First-principles data

- CaRuFeSi₂ (I4̄m2), Mo on the Fe site, sublattice concentration 1/5: r²SCAN D(E) averaged from about 0.4 eV below to about 0.4 eV above EF 0.706 states/eV per atom
- Fe₃Pd₅ (Cmmm), neutral missing Fe atom (next to 2 Fe and 10 Pd), 32 atoms/cell: r²SCAN D(E) averaged from about 0.4 eV below to about 0.4 eV above EF 0.677 states/eV per atom, spin polarization near EF -59.24 %, net spin magnetic moment per cell 43.37 μ_B, largest atomic spin magnetic moment 3.493 μ_B
- Ti₅Ni₃ (P4/mmm), Mn on the Ti site (14-fold site), sublattice concentration 1/20: r2SCAN+rVV10 D(E) averaged from about 0.4 eV below to about 0.4 eV above EF 0.978 states/eV per atom
- RhPdZnAl (P4mm): HSEsol D(E) averaged from about 0.4 eV below to about 0.4 eV above EF 0.218 states/eV per atom
- K₂MoCl₄Br₂ (C2/m): PBEsol D(E) averaged from about 0.4 eV below to about 0.4 eV above EF 0.405 states/eV per atom, spin polarization near EF 99.44 %, largest atomic spin magnetic moment 1.427 μ_B
- Pt₅Pd₃ (P4/mmm): SG4 D(E) averaged from about 0.4 eV below to about 0.4 eV above EF 1.585 states/eV per atom
- Sn₂Si₅C₂Ge₅ (P1), neutral Ge-on-Sn antisite (next to 4 Ge), 28 atoms/cell: LDA D(E) averaged from about 0.4 eV below to about 0.4 eV above EF 0.108 states/eV per atom
- TaSn₂Pt₂Se₁₀ (P3̄m1), neutral Ta-on-Pt antisite, 45 atoms/cell: HSE06+D3(BJ) D(E) averaged from about 0.4 eV below to about 0.4 eV above EF 0.201 states/eV per atom
- Ba3Sc2O7 (I4/mmm): LDA (remark: doubtful: a missing or small moment may come from starting with too little spin, or none) D(E) averaged from about 0.4 eV below to about 0.4 eV above EF 0.939 states/eV per atom
- In5GaN4As2 (P1), Ge substituting for As (next to 1 Ga and 3 In), 1 in 4: r²SCAN D(E) averaged from about 0.4 eV below to about 0.4 eV above EF 0.067 states/eV per atom
- MgY2Pd3Al4 (P-4m2): LDA D(E) averaged from about 0.4 eV below to about 0.4 eV above EF 0.601 states/eV per atom
- CaRhSb₂ (R3m), Cd on the Sb site (site 2 of 2), sublattice concentration 1/16: PBEsol D(E) averaged from about 0.4 eV below to about 0.4 eV above EF 0.452 states/eV per atom
- W₂Ir₃Zn (P4/mmm), neutral missing Ir atom (next to 4 Ir, 4 W and 4 Zn), 24 atoms/cell: optPBE-vdW D(E) averaged from about 0.4 eV below to about 0.4 eV above EF 0.522 states/eV per atom
- Sc₄SbS₂ (P2₁/m): GAM D(E) averaged from about 0.4 eV below to about 0.4 eV above EF 0.588 states/eV per atom
- AlB3P2As2 (P3m1), neutral As vacancy (4-fold site), 32-atom cell: r²SCAN D(E) averaged from about 0.4 eV below to about 0.4 eV above EF 0.158 states/eV per atom
- Nb₂WSi₆ (C222), neutral missing Nb atom, 36 atoms/cell: HSE06 D(E) averaged from about 0.4 eV below to about 0.4 eV above EF 0.215 states/eV per atom
- VWN₂ (P3m1), Ni on the vanadium site (site 3 of 3), sublattice concentration 1/12: PBEsol D(E) averaged from about 0.4 eV below to about 0.4 eV above EF 0.458 states/eV per atom
- Mg₅Ag₆Al (C2/m), neutral missing Mg atom (site 1 of 3), 24 atoms/cell: r2SCAN+D3(BJ)-ATM D(E) averaged from about 0.4 eV below to about 0.4 eV above EF 0.257 states/eV per atom
- Hf3AlN (Cmcm), F substituting for N, 1 in 6: HSE06 D(E) averaged from about 0.4 eV below to about 0.4 eV above EF 0.388 states/eV per atom
- Ba₂Ag (P31m), neutral missing Ag atom (site 1 of 2), 27 atoms/cell: HSEsol D(E) averaged from about 0.4 eV below to about 0.4 eV above EF 0.932 states/eV per atom
- HfTa₃C₂ (P6₃/mmc), neutral missing Ta atom (6-fold site), 48 atoms/cell: HSE06 D(E) averaged from about 0.4 eV below to about 0.4 eV above EF 0.479 states/eV per atom
- Sr2CaAl9 (R-3m), Y substituting for Sr, 1 in 8: WC D(E) averaged from about 0.4 eV below to about 0.4 eV above EF 0.422 states/eV per atom
- Rh₈Al (I4/mmm): PBEsol D(E) averaged from about 0.4 eV below to about 0.4 eV above EF 1.361 states/eV per atom
- Cr₂Co₅Ir (I4/mmm): r²SCAN D(E) averaged from about 0.4 eV below to about 0.4 eV above EF 1.088 states/eV per atom, νH 0.296, vL (polycrystal) 5.097 km/s, transverse acoustic velocity vT in polycrystalline form 2.742 km/s, Debye temperature from elastic wave velocities 400.9 K
- BaSi₂ (P6/mmm), neutral interstitial Zn atom, 36 atoms/cell: PBEsol D(E) averaged from about 0.4 eV below to about 0.4 eV above EF 0.502 states/eV per atom
- HfPd14Ag (P4/mmm), neutral Hf-on-Pd antisite (site 2 of 5), 32-atom cell: r2SCAN+SOC (remark: doubtful) D(E) averaged from about 0.4 eV below to about 0.4 eV above EF 0.867 states/eV per atom
- ZrMoN₂ (Pnma): HSE06 D(E) averaged from about 0.4 eV below to about 0.4 eV above EF 0.220 states/eV per atom
- ZrTiAs₂ (R3m), neutral As-on-Zr antisite, 28 atoms/cell: vdW-DF-cx D(E) averaged from about 0.4 eV below to about 0.4 eV above EF 0.387 states/eV per atom
- Ti₃Ir₂Pd (P4/mmm), neutral Pd-on-Ir antisite, 24 atoms/cell: HSE06 D(E) averaged from about 0.4 eV below to about 0.4 eV above EF 0.749 states/eV per atom
- ZrPd₉Au₂ (P4/mmm): r²SCAN D(E) averaged from about 0.4 eV below to about 0.4 eV above EF 0.815 states/eV per atom
- LaAuSi (P6₃/mmc), Cu on the Au site, 25% Cu doping: HSE06 D(E) averaged from about 0.4 eV below to about 0.4 eV above EF 0.373 states/eV per atom
- Pd₁₃Au₃ (Amm2), Ni on the Pd site (site 1 of 7), sublattice concentration 1/26: HSE06 D(E) averaged from about 0.4 eV below to about 0.4 eV above EF 0.534 states/eV per atom, largest atomic spin magnetic moment 1.512 μ_B